Computed values

Q: What does detailed balance with unit sticking on optB88-vdW//rev-vdW-DF2 give for CH₃C(CH₃)NH on the Al-terminated (110) surface of Al₃Ta (remark: the same calculation in rev-vdW-DF2 missed its lab check on binding energies)?
A: The log10(k_d/s⁻¹) for desorption at 200 °C is 3.7, the log10(k_d/s⁻¹) for desorption at 300 °C is 5.9 and the log10(k_d/s⁻¹) for desorption at 400 °C is 7.4.

Q: What does r²SCAN give for an In atom (bonded to 6 O at 2.06 to 2.52 Å) in amorphous In2O3 (defect-free, quenched sample 4) (remark: such values missed their lab check, which had only other elements; a learned potential made the glass)?
A: The C_Q (e²qQ/h) of ¹¹⁵In is -194 MHz and the EFG tensor asymmetry is 0.77.

Q: What does HSE give for cation-codoped polar orthorhombic HfO₂ containing Sc (3.12% of cation sites) and Nb (3.12% of cation sites) (stress-free, one quasi-random Hf30ScNbO64 cell, single domain, axis 1 the long one and 3 along the polarization as counted from fluorite) (remark: not checked against measurements)?
A: The elastic tensor component C44 is 98 GPa, the elastic tensor component C55 is 90 GPa and the elastic tensor component C66 is 134 GPa.

Q: What does HSE give for near-interface V_O, SiO₂ on the polar faces of GaN (5.8 Å into the amorphous SiO2 from interface 1, the Ga face, (0001), of GaN against SiO2, at a site bonded to 2 Si) (remark: one site in one model; not converged with the cell's size; this method missed its lab check)?
A: The E_t − E_v (+2/0), GaN is 2.35 eV, the conduction band minimum of GaN minus the (+2/0) charge transition level is 0.86 eV, the Fermi level above the amorphous SiO₂ VBM at which charge states +2 and 0 have equal formation energy is 3.41 eV and the thermodynamic transition level (+2/0), energy below the conduction band minimum of amorphous SiO₂ is 4.06 eV.